compound  space group  case  method  result
Ir2MnHf3  P4/mmm  -  PET-OMat-S (machine-learned potential)  bulk modulus B 185 GPa
strontium orthostannate  Cmce  Ag replacing Sr, 1 out of 8  PET-OMat-S (machine-learned potential)  substitution energy 6.42 eV